clean Mo(110) surface, one impact of a neutral 25 eV Kr atom, target at 0 K, bombarded at normal incidence, line of incidence 0.87 Å from Mo in the surface plane and 0.84 Å from Mo 2.1 Å beneath it, depth zero at the highest host atom, negative on the vacuum side
functional: r2SCAN molecular dynamics
remark: one trajectory, not a mean
r(projectile–nearest atom) at t = 51.2 fs: 2.07 Å
r(projectile–nearest atom) at t = 77 fs: 2.20 Å
r(projectile–nearest atom) at t = 104.4 fs: 2.78 Å
r(projectile–nearest atom) at t = 130.3 fs: 3.23 Å
r(projectile–nearest atom) at t = 179.2 fs: 4.04 Å
r(projectile–nearest atom) at t = 203.5 fs: 4.55 Å

bare Si(111), with adatoms and rest atoms (2×2), one impact of a neutral 25 eV Ar atom, perpendicular incidence, path 1.28 Å from one Si lying 1.3 Å below the top and 1.35 Å from a second Si lying 1.8 Å below the top, slab temperature 0 K
functional: PBEsol on r2SCAN geometries
remark: not checked against measurements; not converged with the k-mesh; one trajectory, not a mean
residual energy change ΔE (relaxed slab and departed species at rest minus unperturbed slab and free projectile): 4.32 eV

bare Au(111) surface, ordered monolayer of the alkyne C8H6 (R-C≡CH → RCC* + ½ H2, R = phenyl), 3.92 × 10¹⁴ molecules/cm², 2 per cell
functional: rev-vdW-DF2
remark: this kind of calculation missed its lab check; such tilts were far too large; without the herringbone reconstruction
average tail tilt angle from the surface normal: 36 °

HfO2(-111) (monoclinic, clean surface), Zr atom (bonded to 3 N and 5 C, and to 2 O of the surface) of intact adsorbed ZrCp(NMe2)3, adsorption density 0.76 nm⁻²
functional: r2SCAN ΔSCF on r2SCAN+rVV10 geometries
remark: not checked against measurements; less sure for a transition metal in a compound
ΔEB(Zr 3d5/2) referenced to Zr bonded to 3 N and 5 C in gas-phase CpZr(NMe2)3: 0.76 eV
initial-state part of the Zr 3d5/2 shift (relative to Zr bonded to 3 N and 5 C in gaseous ZrCp(NMe2)3): 1.78 eV
final-state (screening) part of the Zr 3d5/2 shift (relative to Zr bonded to 3 N and 5 C in gaseous ZrCp(NMe2)3): -1.02 eV